Li2PtH6 [#225], (001) in-plane biaxial strain of +1.2% by DFT (PBEsol) → static ε_r 11.3
Sr3Al2As4 [#15] by DFT (r2SCAN) → static ε_r 15.5
YAlO3 [Pnma] by r²SCAN+D3(BJ) → static ε_r 16.3; vs experiment: static permittivity 16 (298 K)
MgCdGe2P4 [I-4] by DFT (PBEsol) → static ε_r 13.3
LaYTa2O8 [#5] by DFT (PBEsol) → static ε_r 21.0
Sn2GeSiO8 [#12] by DFT (PBEsol) → static ε_r 13.7
Zr2SiGeO8 [#119] by DFT (PBEsol) → static ε_r 14.2
CsK2BiF6 [#146] by DFT (r2SCAN) → static ε_r 6.6